First-principles data

According to hybrid DFT (HSE06), BaIrAgH6 in F-43m has a theoretical band gap of 4.41 eV.
According to hybrid DFT (HSE06), trigonal Mg4 Nb2 O9 in P-3c1 has a theoretical least direct gap of 5.27 eV.
At the DFT (r2SCAN) level, MgCoNi in Amm2 shows a bulk modulus of 127 GPa.
At the DFT (r2SCAN) level, a neutral molybdenum-site vacancy in tetragonal Ge3 Mo5 in I4/mcm (Mo-rich) shows a defect formation energy of 0.60 eV.
According to DFT (r2SCAN), rhombohedral Al1 Cu1 O2 in R-3m (without spin polarization) has a density of 5.51 g/cm³ and a cohesive energy of 5.30 eV/atom. Experimentally, Al1 Cu1 O2 (rhombohedral, R-3m) has a density of 5.104 g/cm³ (X-ray).
According to DFT (r2SCAN), SrGe2 in P-3m1 has a net moment of 0.00 μB/atom.
At the hybrid DFT (HSE06) level, cubic Hf1 O4 Si1 in F-43m shows a theoretical band gap of 6.30 eV. As measured, Hf1 O4 Si1 (amorphous) has a band gap of 6.0 eV.
At the DFT (r2SCAN) level, tetragonal Bi1 Ge1 Pd5 in P4/mmm shows an energy of the cheapest swap of two unlike atoms of 1.40 eV.
At the r2SCAN+rVV10 level, orthorhombic As1 S2 Sc3 in Immm shows a density of 4.10 g/cm³, an energy above competing phases of 6 meV/atom, a cohesive energy of 5.63 eV/atom and a states at Fermi level of 0.45 per eV per atom.
At the DFT (r2SCAN) level, a (101) slab of orthorhombic Ge1 Rh1 Zr1 in Pnma shows an adsorption energy of whole H2 in r2SCAN of -0.32 eV.
At the r2SCAN+rVV10 level, monoclinic Ag2 Cd1 S3 Se1 Sn1 in Pc shows a density of 5.17 g/cm³, an energy above competing phases of 20 meV/atom and a cohesive energy of 3.31 eV/atom.
According to DFT (r2SCAN), a (021) slab of orthorhombic Cu2 Dy3 Ga3 in Cmcm has a work function of 2.77 eV.
At the revTPSS level, Ti5Rh6Ge in P2/m shows an energy of formation of -0.77 eV/atom.
At the r2SCAN+rVV10 level, monoclinic Ba5 Nb2 O11 in C2/c shows a volume of 15.9 Å³/atom.
At the DFT (r2SCAN) level, the (110) surface of Au3Sn in I4/mmm (remark: on (110), next to Au and Sn) shows a barrier to splitting gaseous H2 in r2SCAN of 0.991 eV, an energy of H2's fragments side by side in r2SCAN of 0.85 eV and a transition-state energy for splitting H2 in r2SCAN of 0.99 eV.
According to DD-RSH-CAM, as a correction to r2SCAN+rVV10, a (010) slab of orthorhombic Mg1 Se2 Zn1 in Pmn21 (remark: about 0.3 eV less on a face of like energy) has an electron affinity by DD-RSH-CAM of 3.47 eV and an ionisation energy by DD-RSH-CAM at the most stable face of 7.24 eV.